r2SCAN shifted to the HSE06 gap run on In2BaSi3O10 (space group No. 11) finished: long-wavelength refractive index = 1.74, clamped-ion dielectric permittivity ε(∞) = 3.02, index of refraction at 589 nm = 1.76, Δn (long-wavelength limit) = 0.008, 589 nm birefringence = 0.009, Abbe number (νd) = 56
r2SCAN+rVV10 shifted to the HSE06 gap run on rubidium gold iodide RbAuI6 (space group No. 2) finished: long-wavelength refractive index = 2.65, clamped-ion dielectric permittivity ε(∞) = 7.03, index of refraction at 589 nm = 3.69, Δn (long-wavelength limit) = 0.424, 589 nm birefringence = 0.974, threshold energy for direct absorption of 1 per micrometer = 1.67 eV
r2SCAN+rVV10 shifted to the HSE06 gap run on rubidium bismuth protactinium sulfide Rb2Bi2PaS6 (space group No. 12) finished: long-wavelength refractive index = 2.36, clamped-ion dielectric permittivity ε(∞) = 5.56, index of refraction at 589 nm = 2.51, Δn (long-wavelength limit) = 0.245, 589 nm birefringence = 0.351, threshold energy for direct absorption of 1 per micrometer = 2.24 eV
r2SCAN+rVV10 shifted to the HSE06 gap run on cesium potassium strontium iodide CsKSrI4 (space group No. 107) finished: long-wavelength refractive index = 1.74, clamped-ion dielectric permittivity ε(∞) = 3.03, index of refraction at 589 nm = 1.78, Δn (long-wavelength limit) = 0.012, 589 nm birefringence = 0.013, Abbe number (νd) = 24
r2SCAN+rVV10 shifted to the HSE06 gap run on C18H22MgO14 (space group P-1) finished: long-wavelength refractive index = 1.72, clamped-ion dielectric permittivity ε(∞) = 2.95, index of refraction at 589 nm = 1.76, Δn (long-wavelength limit) = 0.406, 589 nm birefringence = 0.467, Abbe number (νd) = 22
r2SCAN shifted to the HSE06 gap run on potassium bismuth oxide K5BiO5 (space group No. 15) finished: long-wavelength refractive index = 1.75, clamped-ion dielectric permittivity ε(∞) = 3.06, index of refraction at 589 nm = 1.81, Δn (long-wavelength limit) = 0.046, 589 nm birefringence = 0.060, Abbe number (νd) = 16
r2SCAN+U shifted to the HSE06 gap run on magnesium manganese indium oxide MgMnInO4 (space group No. 91) finished: long-wavelength refractive index = 1.93, clamped-ion dielectric permittivity ε(∞) = 3.73, index of refraction at 589 nm = 1.98, Δn (long-wavelength limit) = 0.153, 589 nm birefringence = 0.172, Abbe number (νd) = 24
r2SCAN+rVV10 shifted to the HSE06 gap run on TaK3Te2S2 (space group No. 42) finished: long-wavelength refractive index = 2.19, clamped-ion dielectric permittivity ε(∞) = 4.80, index of refraction at 589 nm = 2.41, Δn (long-wavelength limit) = 0.153, 589 nm birefringence = 0.341, threshold energy for direct absorption of 1 per micrometer = 2.39 eV
r2SCAN shifted to the HSE06 gap run on K2SrCdF6 (space group P21/c) finished: long-wavelength refractive index = 1.44, clamped-ion dielectric permittivity ε(∞) = 2.06, index of refraction at 589 nm = 1.44, Δn (long-wavelength limit) = 0.002, 589 nm birefringence = 0.003, Abbe number (νd) = 89
r2SCAN shifted to the HSE06 gap run on yttrium indium sulfide Y3InS6 (space group No. 58) finished: long-wavelength refractive index = 2.65, clamped-ion dielectric permittivity ε(∞) = 7.03, index of refraction at 589 nm = 2.87, Δn (long-wavelength limit) = 0.079, 589 nm birefringence = 0.129, threshold energy for direct absorption of 1 per micrometer = 2.46 eV
r2SCAN+rVV10 shifted to the HSE06 gap run on sodium cerium neptunium telluride Na2CeNpTe4 (space group No. 10) finished: long-wavelength refractive index = 2.60, clamped-ion dielectric permittivity ε(∞) = 6.78, index of refraction at 589 nm = 3.20, Δn (long-wavelength limit) = 0.261, 589 nm birefringence = 0.878, threshold energy for direct absorption of 1 per micrometer = 1.65 eV
r2SCAN+rVV10 shifted to the HSE06 gap run on Rb2Co3Se4 (space group Fmmm) finished: long-wavelength refractive index = 2.61, clamped-ion dielectric permittivity ε(∞) = 6.84, index of refraction at 589 nm = 3.02, Δn (long-wavelength limit) = 0.275, 589 nm birefringence = 0.477, threshold energy for direct absorption of 1 per micrometer = 2.46 eV
r2SCAN+rVV10 shifted to the HSE06 gap run on C14H13N3O3 (space group No. 9) finished: long-wavelength refractive index = 1.92, clamped-ion dielectric permittivity ε(∞) = 3.68, index of refraction at 589 nm = 2.11, Δn (long-wavelength limit) = 0.590, 589 nm birefringence = 0.874, threshold energy for direct absorption of 1 per micrometer = 2.67 eV
r2SCAN shifted to the HSE06 gap run on Y4BaSi3O13 (space group No. 173) finished: long-wavelength refractive index = 1.81, clamped-ion dielectric permittivity ε(∞) = 3.28, index of refraction at 589 nm = 1.83, Δn (long-wavelength limit) = 0.020, 589 nm birefringence = 0.021, Abbe number (νd) = 57
r2SCAN shifted to the HSE06 gap+SOC run on cesium potassium iodide Cs4KI5 (space group No. 139) finished: long-wavelength refractive index = 1.70, clamped-ion dielectric permittivity ε(∞) = 2.90, index of refraction at 589 nm = 1.74, Δn (long-wavelength limit) = 0.000, 589 nm birefringence = 0.000, Abbe number (νd) = 26
r2SCAN+rVV10 shifted to the HSE06 gap run on PbO (space group Cmce) finished: long-wavelength refractive index = 2.56, clamped-ion dielectric permittivity ε(∞) = 6.55, index of refraction at 589 nm = 2.77, Δn (long-wavelength limit) = 0.154, 589 nm birefringence = 0.242, threshold energy for direct absorption of 1 per micrometer = 2.80 eV [measured: PbO (phase not stated): refractive index = 2.6 (at 589 nm), size of the birefringence = 0.13]
r2SCAN+U shifted to the HSE06 gap run on sodium nickel scandium fluoride NaNiScF6 (space group No. 163) finished: long-wavelength refractive index = 1.47, clamped-ion dielectric permittivity ε(∞) = 2.15, index of refraction at 589 nm = 1.47, Δn (long-wavelength limit) = 0.039, 589 nm birefringence = 0.040, Abbe number (νd) = 73
r2SCAN+rVV10 shifted to the HSE06 gap run on strontium cerium phosphide SrCeP2 (space group No. 166) finished: long-wavelength refractive index = 3.40, clamped-ion dielectric permittivity ε(∞) = 11.6, index of refraction at 589 nm = 3.92, Δn (long-wavelength limit) = 0.390, 589 nm birefringence = 0.941, threshold energy for direct absorption of 1 per micrometer = 1.56 eV
r2SCAN+rVV10 shifted to the HSE06 gap run on copper aluminum telluride CuAl5Te8 (space group No. 216) finished: long-wavelength refractive index = 3.22, clamped-ion dielectric permittivity ε(∞) = 10.3, index of refraction at 589 nm = 3.49, threshold energy for direct absorption of 1 per micrometer = 1.01 eV, computed energy difference ΔE (absorption onset minus band gap) = 0.20 eV, threshold energy for direct absorption of 10 per micrometer = 2.68 eV
r2SCAN shifted to the HSE06 gap run on Ge2ClF4 (space group No. 1) finished: long-wavelength refractive index = 1.68, clamped-ion dielectric permittivity ε(∞) = 2.82, index of refraction at 589 nm = 1.71, Δn (long-wavelength limit) = 0.061, 589 nm birefringence = 0.070, Abbe number (νd) = 29
r2SCAN shifted to the HSE06 gap+SOC run on BeTl2SiTe4 (space group No. 121) finished: long-wavelength refractive index = 3.44, clamped-ion dielectric permittivity ε(∞) = 11.8, index of refraction at 589 nm = 3.95, Δn (long-wavelength limit) = 0.101, 589 nm birefringence = 0.769, threshold energy for direct absorption of 1 per micrometer = 0.99 eV
r2SCAN shifted to the HSE06 gap run on rubidium mercury zinc fluoride Rb3Hg2ZnF9 (space group No. 164) finished: long-wavelength refractive index = 1.59, clamped-ion dielectric permittivity ε(∞) = 2.53, index of refraction at 589 nm = 1.61, Δn (long-wavelength limit) = 0.001, 589 nm birefringence = 0.001, Abbe number (νd) = 39
r2SCAN shifted to the HSE06 gap run on AgY3SiS7 (space group No. 173) finished: long-wavelength refractive index = 2.57, clamped-ion dielectric permittivity ε(∞) = 6.62, index of refraction at 589 nm = 2.72, Δn (long-wavelength limit) = 0.037, 589 nm birefringence = 0.051, Abbe number (νd) = 14
r2SCAN shifted to the HSE06 gap run on potassium thallium scandium fluoride KTl2Sc3F12 (space group No. 166) finished: long-wavelength refractive index = 1.56, clamped-ion dielectric permittivity ε(∞) = 2.43, index of refraction at 589 nm = 1.58, Δn (long-wavelength limit) = 0.048, 589 nm birefringence = 0.051, Abbe number (νd) = 49